Simulation summary

NaTaF6 (sodium hexafluorotantalate) (R-3m, no. 166) | r²SCAN+rVV10 (remark: doubtful: it includes the strain energy of another functional's geometry) | E_f -3.31 eV/atom
Pb2I3Br (P-3m1), on the lattice of Ba2I3Br | r²SCAN-L | effective mass of electrons 0.62 m₀
VIr3Ga2 (P4/mmm, no. 123), at 5 GPa | r²SCAN+SOC | density of states N(E) averaged over approximately EF ± 0.2 eV 0.446 states/eV per atom
NiCuPt (Imma, no. 74), at 4.5 GPa | PET-OMat-S (machine-learned potential) | atomic volume 12.4 A^3/atom
SnGaSiN3 (Cc, no. 9) | HSE06+BSE | R(589 nm) 26.14 % | n(589 nm) 3.092
Al2CoSn (P63/mmc), on the lattice of Mg2CoSn | DFT-r2SCAN | density of states N(E) averaged over approximately EF ± 0.2 eV 0.386 states/eV per atom | spin polarisation near the Fermi level 35.38 % | highest spin magnetic moment among all atomic sites 1.162 Bohr magnetons
WSi (P4/nmm, no. 129) | MACE-MPA-0 (machine-learned potential) | elastic constant C44 166.0 GPa | Hill-averaged Poisson ratio 0.257 | polycrystalline P-wave velocity 6.460 km/s | S-wave velocity of the polycrystalline material 3.693 km/s | Debye temperature ΘD from the average sound velocity 504.6 K
POCl3 (Pmn21, no. 31), at 3 GPa | B3LYP | absorption edge at α = 10 μm⁻¹ 7.074 eV | R(589 nm) 6.834 % | n(589 nm) 1.708 | imaginary refractive index (589 nm) 0.000 | n(193 nm) 1.979 | imaginary refractive index (193 nm) 0.000
NaMg2AlSe4 (I-42m, no. 121) | PET-OMat-S (machine-learned potential) | E_f -1.14 eV/atom
Mg2AgAlTe4 (I-42m, no. 121), -1.5% biaxial strain in the (100) plane | DFT-PBEsol | hole effective mass (harmonic mean over directions) 0.372 m₀ | strain energy 1.853 meV/atom | average of the two in-plane principal stresses (tension taken as positive) -0.627 GPa
La2Ru3CoGa4 (P-4m2) | HSE12s | calculated VBM–CBM gap 0.00 eV
BaYPd4 (F-43m) | DFT-PBEsol | atomic volume 19.3 A^3/atom
CuAuSn6 (R-3, no. 148) | DFT-PBEsol | lowest ω_opt(Γ) (< 0 if imaginary) 33.90 cm^-1
VRuPdSi3 (Pmm2), on the lattice of VRuCoSi3 | DFT-PBEsol | density of states N(E) averaged over approximately EF ± 0.2 eV 0.439 states/eV per atom
Ni2In-type strontium fluoride (P63/mmc, no. 194), at 3 GPa | DFT-r2SCAN | median energy of optical excitations 14.54 eV
AuIn2 (Fm-3m, no. 225), +1.8% shear strain between [001] and [110] | HISS | calculated VBM–CBM gap 0.00 eV; vs lab value: unstrained AuIn2 (Fm-3m): band gap = 0 eV (a metal, no gap)
RbCrS2O8 (P-3) | DFT-HSE06 (remark: doubtful) | hole effective mass (harmonic mean over directions) 6.035 m₀
Mo6AlSi (P4/mmm) | DFT-r2SCAN | length of lattice vector a 3.840 Å | unit-cell edge length c 8.208 Å | ρ 8.655 g cm⁻³ | mean nearest-neighbour (NN) spacing 2.715 Å
TaNbPd (P4/nmm, no. 129), -4.5% biaxial strain in the (001) plane | DFT-r2SCAN | atomic volume 16.4 A^3/atom
Fe6Cu3PdRu2 (P4/mmm, no. 123), on the lattice of Fe6Cu3PdNi2 | DFT-PBEsol | magnetic moment per atom 1.05 μ_B/atom
Ru3Pt2Ag (Cm, no. 8) | DFT (LDA) | density of states N(E) averaged over approximately EF ± 0.2 eV 1.136 states/eV per atom
Cs2AgGeBr5Cl (I4mm) | DFT-HSE06 | elastic constant C33 33.52 GPa | elastic constant C44 11.25 GPa | Hill-averaged Poisson ratio 0.306 | polycrystalline P-wave velocity 2.909 km/s | S-wave velocity of the polycrystalline material 1.537 km/s | Debye temperature ΘD from the average sound velocity 160.9 K
Sc2GeO2 (I4/mmm) | MACE-MPA-0 (machine-learned potential) | lowest ω_opt(Γ) (< 0 if imaginary) 66.45 cm^-1
SrZnS2O8 (P-3) | DFT-PBEsol | atomic volume 12.4 A^3/atom